Calculated properties

## dried amorphous SiO2, with strained, exposed Si and 1.4 free OH per nm², C atom (in C3H5O2; bonded to 2 O and C) of reacted EtCOOH (split into C3H5O2 (on Si) and H (on O)), coverage 0.69 per nm²
PBEsol ΔSCF on r2SCAN+rVV10 geometries results
remark: its lab check passed, but had no case like this; one small patch, and a learned potential made the glass; the surface is metastable, as it has a lower form; other products may be lower; less sure, as electrons probably drifted into a level that the hole pulls down
C 1s core-electron binding energy (CEBE) from the adsorbate-free substrate's vacuum level on a scale anchored to one measured line: 294.81 eV